| formula | symmetry | case | method | remark | result | lab value |
|---|---|---|---|---|---|---|
| monoclinic HgZnGaSb2 | #10 | - | DFT-PBE | - | average volume per atom 27 Å³ per atom | - |
| orthorhombic CaZn6O7 | #44 | - | DFT (LDA) | - | electron effective mass 0.22 mₑ | - |
| ZrTaNb2N4 | P3m1 | - | DFT-PBE | doubtful: it includes the strain energy of another functional's geometry | ΔE_f -1.3 eV atom⁻¹ | - |
| Sc3In3AlN7 | Cm | +1% biaxial strain in the (001) plane | DFT-PBEsol | - | electron effective mass 0.49 mₑ | - |
| TaRu3 | R-3m | - | DFT-PBEsol | - | calculated energy gap 0.0 eV | - |
| Zn3SeTe2 | I-4m2 | - | MACE-MPA-0 (machine-learned potential) | - | Hill-averaged shear modulus G_H 21.44 GPa; Young's modulus E in the Hill approximation 55.97 GPa; elastic stiffness constant C11 82.21 GPa; elastic stiffness constant C12 22.66 GPa; elastic stiffness constant C13 39.26 GPa; elastic stiffness constant C33 64.74 GPa | - |
| ZnO | - | sheet | DFT-PBE | - | calculated E_g^dir 3.188 eV | - |
| trigonal ordered WS1.5Te0.5 | #156 | - | DFT-r2SCAN | doubtful: it includes the strain energy of another functional's geometry | ΔE_f -0.6 eV atom⁻¹ | - |
| orthorhombic WGeSi | #63 | -1% equibiaxial strain in (010) | LAK | - | calculated energy gap 0.0 eV | - |
| cubic nickel (Ni) | #225 | - | DFT-PBE | - | DOS within ~0.2 eV of E_F 1.697 states/eV per atom; Fermi velocity averaged over the Fermi surface 2.756 10⁵ m/s; spin polarization around the Fermi energy -79.50 %; Hill-averaged shear modulus G_H 93.60 GPa; Young's modulus E in the Hill approximation 242.3 GPa; elastic stiffness constant C11 273.5 GPa | shear modulus = 76 GPa (fcc), Young's modulus = 207 GPa (bulk), C11 = 251 GPa (cubic, single crystal, 298 K, adiabatic) |
| K2AgSbS4 | Fddd | - | DFT-PBE | - | ΔE_f -0.6 eV atom⁻¹ | - |
| Ti2PdPtSi4 | Pm | - | MS2 | doubtful: it includes the strain energy of another functional's geometry | ΔE_f -0.4 eV atom⁻¹ | - |
| rhombohedral ordered ZnS0.6Se0.2Te0.2 | #160 | - | DFT-PBEsol | - | ΔE_f -0.7 eV atom⁻¹ | - |
| orthorhombic RuPd2Pt3Si3 | #38 | - | DFT-PBEsol | - | average volume per atom 14 Å³ per atom | - |
| Nb3W2Mo2 | Fmm2 | +2.25% biaxial strain in the (001) plane | DFT-r2SCAN | - | a-axis lattice constant 3.275 Å; b-axis lattice constant 4.642 Å; lattice parameter c 31.29 Å; calculated density 11.71 g/cm^3; mean distance to the closest neighbouring atom 2.738 Å; minimum first-shell distance around Nb 2.755 Å | - |
| PbSnSe3 | - | sheet, +2.4% in-plane uniaxial strain perpendicular to the shortest lattice vector, other dimensions fixed | DFT-PBE | doubtful | E_vac − E_F 5.7 eV | - |
| cubic calcium fluoride (CaF2) | #225 | +0.5% equibiaxial strain in (111) | DFT-r2SCAN | - | electron effective mass 0.56 mₑ | - |
| YAg5 | P6/mmm | - | DFT-PBEsol | - | DOS(E_F) 0.496 states/eV per atom | - |
| orthorhombic HfVP2 | #44 | - | MACE-MPA-0 (machine-learned potential) | - | average volume per atom 16 Å³ per atom | - |
| tetragonal NiCu2Zn | #123 | +2% (001) biaxial strain, out-of-plane dimension fixed | DFT-r2SCAN | - | DOS within ~0.2 eV of E_F 0.278 states/eV per atom; Fermi velocity averaged over the Fermi surface 6.559 10⁵ m/s; E(ε) − E(0) 9.846 meV per atom; direction-averaged in-plane stress σ_ip (positive for tension) 6.494 GPa | - |
| rhombohedral SnSi4C3Ge2 | #160 | under 8 GPa pressure | DFT (LDA) | - | DOS within ~0.2 eV of E_F 0.168 states/eV per atom | - |
| monoclinic In5AlP6 | #8 | +1.5% strain applied along the [001] axis | RPBE | - | harmonic mean of the directional hole effective masses 0.191 mₑ | - |
| rhombohedral ordered HgS0.2Se0.8 | #160 | - | DFT-PBE | - | calculated energy gap 0.0 eV | - |
| orthorhombic Hf2CoNi2Si4 | #44 | under 5 GPa pressure | DFT-PBE | - | maximum first-shell bond length around cobalt 2.602 Å; volume change -3.810 % | - |